First-principles data

Bi2HgO6Ti in P4mm, #99, at 6 GPa | PBE+D3(BJ) | atomic volume 14.2 Å³ per atom